At the LAK on r2SCAN geometries level, an O atom (bonded to 1 In, 2 Ga and 1 Zn; 2.65 Å from the defect) at an O vacancy with one H 2.3 Å away (charge -1; as H on metal; the missing O was bonded to 3 In and 1 Ga; the metals nearest to the vacant site are In at 1.9 Å, In at 1.9 Å, Ga at 2.1 Å, In at 2.6 Å and Ga at 3.6 Å) in InGaZnO4 in the amorphous phase (remark: such values missed their lab check; a learned potential made the glass; it may ionize in a larger cell; metals trap two of the electrons, and in HSE06 such forms are almost never as stable as charge +1) shows a quadrupole coupling C_Q of ¹⁷O of 3.47 MHz.